First-principles data

crystal & symmetry & system & method & lattice thermal conductivity within one 100 nm grain (a) [W/(m K)] & lattice thermal conductivity within one 100 nm grain (b) [W/(m K)] & lattice thermal conductivity within one 100 nm grain (c) [W/(m K)] \\
\hline
tetragonal CeMnAsO & P4/nmm & temp. 300 K & DFT (r2SCAN) & 7.2 & 7.2 & 1.6 \\
orthorhombic SrCaPb & Pnma & temp. 600 K & DFT (r2SCAN) & 0.54 & 0.66 & 0.55 \\